First-principles data

| compound | system | theory | remark | ETS(covered) − ETS(clean), both relative to the gas phase [eV] |
|---|---|---|---|---|
| the reaction NbF5* → NbF4* + F* on Si-terminated NbSi2(10-12) precovered with 5.2 I per nm² | 1.53 nm² cell | r2SCAN+rVV10//rev-vdW-DF2 | the same calculation in rev-vdW-DF2 missed its lab check on clean surfaces' barriers; the saddle is mainly another motion than the bond's breaking; it binds differently on the clean surface | 0.73 |